At the LDA (VWN) level, GeGa$_{4}$Te$_{7}$ (P$\bar{3}$m1) shows an electronic DOS in a window of about ±0.4 eV centered on the Fermi energy of 0.453 states/eV per atom.
According to DFT (PBEsol), AlGaAsSb (R3m) (+4.5% [1$\bar{1}$00]/[11$\bar{2}$0] shear strain) has a lowest optical-branch frequency at the BZ center (negative for an imaginary mode) of 50.46 cm^-1.
At the PBE+D3(BJ) level, AgLa$_{4}$LiO$_{8}$ (Cmmm) shows a calculated minimum vertical band gap of 1.337 eV.
According to PBE0@PBE, TaYO$_{4}$ (P$\bar{4}$m2) has a calculated band gap of 5.1 eV. When TaYO4 (phase not stated) is measured, the optical gap is 5.1 eV (undoped, absorption and luminescence spectra).
According to DFT (PBEsol), ordered Hf$_{0.5}$Zr$_{0.5}$N (R$\bar{3}$m) (ε$_{biax}$ = -2.25% in the (0001) plane) has a unit-cell parameter a of 3.120 Å, a c-axis lattice parameter of 16.05 Å, a crystallographic density D$_{x}$ of 10.96 g/cm³, an average nearest-neighbor distance ⟨d$_{NN}$⟩ of 2.226 Å, a minimum first-shell distance around N of 2.208 Å and a maximum first-shell N–neighbour separation r$_{max}$ of 2.280 Å.
According to PW91, AlCoMnNb (F$\bar{4}$3m) (ε$_{biax}$ = -1.5% in the (001) plane) (remark: without LO-TO splitting) has a highest Γ-point phonon frequency of 339 cm^-1.
According to PBE0, ordered Hg$_{0.5}$Zn$_{0.5}$Se (P3m1) has a calculated band gap of 1.3 eV.
According to PET-OMat-S (machine-learned potential), fluorite CdF$_{2}$ (ε_[110] = -4.5%, uniaxial) has a strain energy per atom of 5.161 meV per atom and a uniaxial stress (tension positive) of -2.836 GPa.
At the MS2 level, ReW$_{3}$V$_{4}$Zr$_{4}$ (C2/m) shows an electronic DOS in a window of about ±0.4 eV centered on the Fermi energy of 0.940 states/eV per atom.
According to DFT (PBEsol), a 2D slab of GaAsP$_{2}$ (uniaxial strain ε$_{xx}$ = +0.75%, x ∥ shortest lattice vector) (remark: doubtful) has an ionization potential of 5.5 eV.
At the AM05 level, Pt$_{3}$Fe$_{13}$ (P4/mmm) shows an electronic DOS in a window of about ±0.4 eV centered on the Fermi energy of 0.838 states/eV per atom, a spin polarisation near the Fermi level of -37.45 % and a maximum site-projected spin moment of 2.713 μB.
According to PBE+D3(BJ), PtZrS$_{4}$ (P2/m) (ε$_{biax}$ = -0.8% in the (100) plane) has a calculated band gap of 0.6 eV.
According to DFT (PBE), VCoRuSi$_{6}$ (P3m1) has an atomic volume of 14 Å^3/atom.
According to DFT (PBE), TaScCl$_{8}$ (P2) (remark: doubtful) has an effective mass of electrons of 2.85 mₑ.
According to DFT (PBE), hexagonal CdS has a hole effective mass (harmonic mean over directions) of 0.329 mₑ. As measured, it has a hole mass of 0.8 m_e (density-of-states).
According to revTPSS, a 2D slab of ordered HfSe$_{0.75}$S$_{1.25}$ (ε$_{biax}$ = +2.4% in plane) has a calculated band gap of 1.0 eV.